Simulation summary

crystal; space group; method; dNN(Ni–Ni) [Å]; shortest La–Ni distance [Å]; shortest Mg–Ni distance [Å]
rhombohedral La3 Mg1 Ni8; R3m; r2SCAN; 2.48; 2.86; 2.88